PBEsol on HSE06 geometries predicts that Ga on Mg's site next to interstitial H in MgO (Fm-3m) (charge +1, spin 1/2, about C4v symmetry) (remark: this charge is never the stable one) has an integrated spin density summed over all Ga sites of 0.19 electrons, an integrated spin density summed over all H sites of 0.23 electrons, an integrated spin density summed over all Mg sites of 0.06 electrons and an integrated spin density summed over all O sites of 0.52 electrons.
ωB97M-V/SMD//B3LYP-D4 predicts that the 2HF-mediated cleavage of the Si–O bond in the SiO_xN_y cluster Si(NH2)2(OH)–OSiH3 in aqueous solution (3 further explicit waters, etchant at 1 mol/L, its parts already together, associative path) (remark: this method missed its lab check; probably overstates the barrier, as another protonated group would leave first) has a gas-phase electronic contribution to the activation free energy at 25 °C of 130.0 kJ/mol, a ΔΔG‡_solv (continuum model, 25 °C) of -40.4 kJ/mol, a ΔZPE‡ at 25 °C of -3.4 kJ/mol, a thermal enthalpy correction to ΔG‡ (excluding ZPE) at 25 °C of -0.8 kJ/mol and a −TΔS contribution to ΔG‡ at 25 °C of 1.1 kJ/mol.
r²SCAN with HSE06 band edges gives cadmium incorporated on the titanium sublattice in rhombohedral BaTiO3 (remark: the host's gap is unsure; the carriers probably lie mostly on the host's atoms) a (0/2-) transition level above the valence band of 0.72 eV and a (0/2-) transition level below the conduction band of 3.24 eV.
r²SCAN gives P bound to the Si vacancy in Ni3Si (Pm-3m) (P next to 12 Ni, including the vacancy's formation, P taken from PH3 with release of H2, removed Si referred to the pure element) (remark: not checked against measurements) an energy of solution ΔE_sol (ZPE not included) of 0.66 eV and a solution energy E_sol including zero-point energy of 0.46 eV.